Calculated properties

ScLuLa$_2$O$_6$ (space group P3m1), (11$\bar{2}$0) slab, film thickness 7.4 Å
functional: SOGGA
E$_{vac}$ − E$_{VBM}$: 4.1 eV

Hg3ZnSe2Te2 (space group R3m), (11-20) surface, 6.6 Å film
functional: AM05
E$_{vac}$ − E$_{VBM}$: 5.2 eV

PH4Br (space group P4/nmm), sheet, 3 layers
functional: TASK
E$_{vac}$ − E$_{VBM}$: 7.5 eV

PbZrO$_3$ (lead zirconium oxide) (space group P2$_1$/c), (110) slab, film thickness 8.7 Å
functional: DFT-PBEsol
E$_{vac}$ − E$_{VBM}$: 5.0 eV

Zr$_2$N$_2$O (space group I4/mmm), (100) slab, film thickness 12.0 Å
functional: HISS
E$_{vac}$ − E$_{VBM}$: 5.7 eV

Cs2SnCl3Br (space group I4mm), (100) surface, 8.2 Å film
functional: PBEsol+D3
E$_{vac}$ − E$_{VBM}$: 4.5 eV

SnPbS$_2$ (space group Pmmn), (010) slab, film thickness 11.7 Å
functional: DFT-PBEsol
E$_{vac}$ − E$_{VBM}$: 4.3 eV

CdHg2Se2Te (space group Cmc21), (100) surface, 13.2 Å film
functional: r2SCAN+D3(BJ)-ATM
E$_{vac}$ − E$_{VBM}$: 5.5 eV

InRuO$_4$ (space group P2/c), (001) slab, film thickness 7.8 Å
functional: HSEsol
remark: not the ground state
E$_{vac}$ − E$_{VBM}$: 6.7 eV

Mg$_3$BN$_3$ (magnesium boron nitride) (space group P6$_3$/m), (0001) slab, film thickness 8.9 Å
functional: DFT-PBEsol
E$_{vac}$ − E$_{VBM}$: 4.9 eV

La2ZnVO6 (space group R-3), (11-20) surface, 5.6 Å film
functional: DFT (LDA)
E$_{vac}$ − E$_{VBM}$: 3.5 eV

Li2BaSiTe4 (space group I-42m), (100) surface, 15.0 Å film
functional: HSEsol
E$_{vac}$ − E$_{VBM}$: 5.9 eV

AlGa$_2$InO$_6$ (space group C2/c), (001) slab, film thickness 5.2 Å
functional: DFT (LDA)
E$_{vac}$ − E$_{VBM}$: 7.3 eV

δ-lithium metaaluminate, (110) slab, film thickness 9.6 Å
functional: DFT-r2SCAN
E$_{vac}$ − E$_{VBM}$: 5.9 eV

AuKC$_2$ (space group P4/mmm), (110) slab, film thickness 14.9 Å
functional: TPSS
E$_{vac}$ − E$_{VBM}$: 4.9 eV

AlVO$_3$ (space group P2$_1$/m), (100) slab, film thickness 9.8 Å
functional: DFT-r2SCAN
remark: not the ground state
E$_{vac}$ − E$_{VBM}$: 4.9 eV

LiBaGaP2 (space group C2/m), (100) surface, 5.4 Å film
functional: DFT-r2SCAN
E$_{vac}$ − E$_{VBM}$: 3.7 eV

Ga$_2$In$_2$N$_3$As (space group P3m1), (11$\bar{2}$0) slab, film thickness 8.9 Å
functional: DFT-r2SCAN
E$_{vac}$ − E$_{VBM}$: 4.8 eV

HoPO$_4$ (holmium orthophosphate), slab cut parallel to the (110) plane, thickness ≈ 10 Å
functional: DFT-PBEsol
E$_{vac}$ − E$_{VBM}$: 6.7 eV

BiSeBr (bismuth selenobromide) (space group P3m1), 2D form, 1L
functional: HLE17
remark: doubtful
E$_{vac}$ − E$_{VBM}$: 7.7 eV

WMoS4, neutral S-on-W antisite in a sheet, 24-atom cell
functional: DFT-PBEsol
E$_{vac}$ − E$_{VBM}$: 5.5 eV

Na$_2$FrAsS$_4$ (space group I$\bar{4}$2m), (100) slab, film thickness 3.6 Å
functional: DFT-HSE06
E$_{vac}$ − E$_{VBM}$: 6.0 eV

VBa$_2$O$_4$ (space group I4/mmm), (001) slab, film thickness 6.6 Å
functional: MS0
E$_{vac}$ − E$_{VBM}$: 1.4 eV

Rb$_4$SSe (space group P4/mmm), (101) slab, film thickness 18.0 Å
functional: r2SCAN+D3(BJ)
E$_{vac}$ − E$_{VBM}$: 3.1 eV

LaHS$_2$ (space group P2$_1$/m), (110) slab, film thickness 10.1 Å
functional: DFT-PBEsol
E$_{vac}$ − E$_{VBM}$: 4.3 eV

Tl2GeF6 (space group P-3m1), (11-20) surface, 8.7 Å film
functional: DFT-PBEsol
E$_{vac}$ − E$_{VBM}$: 7.8 eV

tetragonal barium peroxide (space group I4/mmm), (100) slab, film thickness 15.1 Å
functional: TASK
E$_{vac}$ − E$_{VBM}$: 3.2 eV

CaSnO$_3$ (calcium tin oxide), slab cut parallel to the (110) plane, thickness: approx. 12 Å, indexing: ordered cell
functional: DFT-PBEsol
E$_{vac}$ − E$_{VBM}$: 5.7 eV

ZrSe$_2$I$_2$, 2D form
functional: WC
E$_{vac}$ − E$_{VBM}$: 5.8 eV

Sb2STe2, sheet
functional: HLE16
remark: doubtful
E$_{vac}$ − E$_{VBM}$: 6.9 eV

In3P2As (space group Pmn21), (100) surface, 4.2 Å film
functional: DFT (LDA)
E$_{vac}$ − E$_{VBM}$: 5.4 eV

Pb4SSe3 (space group C2/m), (010) surface, 4.3 Å film
functional: SCAN
E$_{vac}$ − E$_{VBM}$: 4.9 eV